First-principles data

Mg3Zn5Se4Te4 (Pm), neutral tellurium vacancy (site 1 of 4), 32-atom supercell by evGW@r2SCAN -> calculated widest gap near the Fermi level 2.553 eV, calculated gap between filled and empty levels 2.553 eV
Y4Ir2Pd (R-3m), (10-11) surface plane, 8.2 Å thick by vdW-DF-C09 -> calculated band gap 0.0 eV
HfRu3C (Pm-3m) by HSE06 -> density of states within about 0.4 eV of the Fermi level 0.212 states/eV per atom
RbICl (P-1), (1 0 0) surface plane, 9.1 Å thick by LDA -> electron affinity 3.8 eV
K8Na3Tl13 (R-3m), neutral thallium vacancy (next to 5 K, 1 Na and 6 Tl), relative to the pure elements, supercell of 24 atoms by HSE06 (remark: doubtful: it includes the strain energy of another functional's geometry) -> formation energy 1.0 eV
Sc3BiTe2 (Immm), (0 0 1) surface plane, 6.2 Å thick by HSE06 -> density of states within about 0.2 eV of the Fermi level 0.369 states/eV per atom
Fe3Co4Pt (I4/mmm), neutral iron-on-cobalt antisite defect, relative to the pure elements, supercell of 32 atoms by HSE06 (remark: doubtful: it includes the strain energy of another functional's geometry) -> formation energy 0.5 eV
Sn5Ge2Si3 (Imm2), neutral germanium vacancy (site 2 of 2), relative to the pure elements, supercell of 30 atoms by PET-OMat-S (machine-learned potential) -> formation energy 1.6 eV
W2MoAl3N6 (P3m1) by r2SCAN -> lattice constant a 3.013 Å, lattice constant c 17.00 Å
KMgTlSiTe4 (I222), gallium substituting for magnesium, 1 out of 4 by mBEEF (remark: doubtful: it includes the strain energy of another functional's geometry) -> substitution energy 2.0 eV
Cu7Al (Fm-3m), neutral aluminum vacancy, 32-atom supercell by r2SCAN -> mean outward shift of the defect site's first shell of neighbours -0.038 Å, largest shift of a host atom 0.038 Å
Ta4Nb2C5 (C2/m), Cl substituting for C (site 3 of 3), 6.67% Cl by r2SCAN+SOC -> density of states within about 0.4 eV of the Fermi level 0.324 states/eV per atom